Computed values

monoclinic hafnium dioxide (P2_1/c, No. 14), interstitial lithium atom, net spin moment: 1 μB for charge 0, 0 μB for charge -1 / HISS (remark: one charge is never the lowest (negative U); such values missed their lab check) / structural relaxation energy of the q = 0 state from the atomic positions of the q = -1 state 0.97 eV / Huang–Rhys factor in charge state 0, starting from the geometry of charge state -1 31 / effective phonon frequency ħΩ for charge state 0 in the 0/-1 configuration coordinate diagram 25 meV / structural relaxation energy of the q = -1 state from the atomic positions of the q = 0 state 0.81 eV / Huang–Rhys factor in charge state -1, starting from the geometry of charge state 0 23 / effective phonon frequency ħΩ for charge state -1 in the 0/-1 configuration coordinate diagram 27 meV